Computed values

When γ-LiIO3 is calculated with r2SCAN meta-GGA, the mass per unit volume is 4.24 g cm⁻³, the E_compound − E_competing phases is -64 meV/atom and the cohesive energy is 3.27 eV per atom. Experimentally, LiIO3 (P63) has a density of 4.487 g/cm³ (298 K).

When AgLuBr4 (space group P2/c) is calculated with r2SCAN+rVV10, the mass per unit volume is 5.69 g cm⁻³, the E_compound − E_competing phases is 30 meV/atom and the cohesive energy is 3.77 eV per atom.

We ran r2SCAN+rVV10 on AgSrSeF (space group P4/nmm) and found that its mass per unit volume is 6.16 g cm⁻³, its E_compound − E_competing phases is -35 meV/atom and its cohesive energy is 4.46 eV per atom.

We ran r2SCAN meta-GGA on Ag3P3H4 (space group C2/c) and found that its mass per unit volume is 4.01 g cm⁻³ and its cohesive energy is 2.77 eV per atom.

We ran r2SCAN meta-GGA on RbCsO (space group Pmn2_1) and found that its mass per unit volume is 4.49 g cm⁻³ and its cohesive energy is 2.47 eV per atom.

We ran r2SCAN+rVV10 on Zr3CrO9 (space group P-3) and found that its mass per unit volume is 4.26 g cm⁻³, its E_compound − E_competing phases is 43 meV/atom and its cohesive energy is 6.76 eV per atom.

We ran r2SCAN+rVV10 on In2ZnPbSe4 (space group I222) and found that its mass per unit volume is 6.85 g cm⁻³, its cohesive energy is 3.19 eV per atom and its DOS at the Fermi level is 0.036 per eV per atom.

When PdNiLa2 (space group Amm2) (NSP calculation) is calculated with r2SCAN meta-GGA, the mass per unit volume is 7.58 g cm⁻³, the cohesive energy is 4.69 eV per atom and the DOS at the Fermi level is 0.74 per eV per atom.

We ran r2SCAN meta-GGA on ZrK2SiO5 (space group P6_3/mmc) and found that its mass per unit volume is 3.48 g cm⁻³, its E_compound − E_competing phases is 18 meV/atom and its cohesive energy is 5.90 eV per atom.

We ran r2SCAN meta-GGA on YRuGa3 (space group Pm-3m) and found that its mass per unit volume is 7.63 g cm⁻³, its E_compound − E_competing phases is 12 meV/atom, its cohesive energy is 4.42 eV per atom and its DOS at the Fermi level is 0.33 per eV per atom.

When ScMoO3 (space group R3c) is calculated with r2SCAN+U, the mass per unit volume is 5.27 g cm⁻³.

We ran r2SCAN meta-GGA on GaVO4 (space group I-4) and found that its mass per unit volume is 2.63 g cm⁻³, its E_compound − E_competing phases is 37 meV/atom and its cohesive energy is 5.44 eV per atom.